DFT results

When the reaction C2H2(g) → C2H2* (addition to dangling bonds; one C atom bonds to each site) at the two atoms of one dimer (bare Ge and bare Ge) on otherwise H-covered Si(001)-2×1 (2.36 nm² cell) is calculated with RPBE//r2SCAN+rVV10 (remark: r2SCAN+rVV10 missed its lab check on barriers), the E_a (relative to the adsorbed state) is 0.23 eV, the TS energy vs. separated reactants is 0.20 eV and the barrier for the reverse reaction is 1.63 eV.
When the etch step (*N)2(*NH)Si(OH) + HF(g) → (*N)2SiF(OH)···*NH2 (HF adding across the Si-N back bond (to *NH)) on β-Si3N4(0001) with 6.0 × 10¹⁴ OH/cm² and 6.0 × 10¹⁴ NH/cm² (cell area 1.50 nm²) is calculated with r2SCAN+rVV10 (remark: this method missed its lab check on barriers; the surface is metastable, as it has a lower form), the forward barrier from the adsorbed state is 1.07 eV, the E_TS (relative to separated reactants) is 0.48 eV and the reverse barrier height (from an intermediate state) is 0.17 eV.
When the reaction F* + HfCl4 → Cl* + HfFCl3 on amorphous SiO2 with 4.1 F per nm² (1.45 nm² cell) is calculated with rev-vdW-DF2//r2SCAN+rVV10 (remark: r2SCAN+rVV10 missed its lab check on barriers; an unconfirmed saddle; one patch of a glass that a learned potential made; the slab has a lower form), the activation energy E_a referenced to the adsorbed state is 0.91 eV and the apparent activation energy relative to the separated reactants is 0.47 eV.
We ran HSE06-D3(BJ)//r2SCAN+rVV10 on the etch step (*Si)(*SiH)2SiF + HF(g) + HF(g) → (*SiH)2SiF2 + *SiH + HF(g) (HF breaking the Si-Si back bond, with a second HF as the proton's relay) on H-terminated Si(110) (one H per surface Si atom) (cell area 1.25 nm²) (remark: r2SCAN+rVV10 missed its lab check on barriers) and found that its forward barrier from the adsorbed state is 1.98 eV, its E_TS (relative to separated reactants) is 1.32 eV and its reverse barrier height (from an intermediate state) is 2.34 eV.
We ran rev-vdW-DF2//r2SCAN+rVV10 on the reaction O-H* + Hf(NMe2)4 → O-Hf(NMe2)3* + HNMe2 (Hf(NMe2)4 = tetrakis(dimethylamido)hafnium) on non-crystalline InGaZnO4 with 6.9 surface OH groups per square nanometer (surface cell area 1.16 nm²) (remark: r2SCAN+rVV10 missed its lab check on barriers; a lower path may exist; a lower, reacted state exists; one patch of a glass that a learned potential made; the slab has a lower form) and found that its activation energy E_a referenced to the adsorbed state is 0.74 eV.
When the reaction SiHCl3 → SiHCl2* + Cl* on non-crystalline Al2O3 with 7.2 surface OH groups per square nanometer (surface cell area 1.11 nm²) is calculated with ωB97M-V//r2SCAN+rVV10 (remark: r2SCAN+rVV10 missed its lab check on barriers; includes a surface proton's move; one patch of a glass that a learned potential made; other bonds change too; the slab has a lower form), the activation energy E_a referenced to the adsorbed state is 0.10 eV.
We ran optB88-vdW//r2SCAN+rVV10 on the reaction imidazole → C3H3N2* + H* (by C-H scission, with the H going to the surface's N) on bare TiN(100) (1.16 nm² cell) (remark: r2SCAN+rVV10 missed its lab check on barriers; its electronic state is in doubt) and found that its activation energy E_a referenced to the adsorbed state is 1.20 eV and its apparent activation energy relative to the separated reactants is 0.09 eV.
When the reaction N2H4(g) → N2H3* + H* (dissociative adsorption; N2H3 goes to the Ga adatom and H to the N rest atom) at an adatom and the nearest rest atom (bare Ga and bare N) on clean GaN(000-1) with a 2×2 Ga-adatom reconstruction (1.05 nm² supercell) is calculated with rev-vdW-DF2//r2SCAN+rVV10 (remark: r2SCAN+rVV10 missed its lab check on barriers), the E_a (relative to the adsorbed state) is 0.29 eV, the TS energy vs. separated reactants is -1.33 eV and the barrier for the reverse reaction is 1.27 eV.
We ran r2SCAN+rVV10 on the reaction C2H5S* + H2 → EtSH + H* at a full inhibitor layer of ethanethiol (bound by EtSH → C2H5S* + ½ H2; 6.3 per nm²) on clean Ru(0001) surface (surface cell area 1.57 nm²) (remark: this method missed its lab check on layers' densities and losses; a lower path may exist) and found that its activation energy E_a referenced to the adsorbed state is 0.78 eV, its apparent activation energy relative to the separated reactants is 0.74 eV and its maximum activation energy from any minimum along the reaction path is 1.15 eV.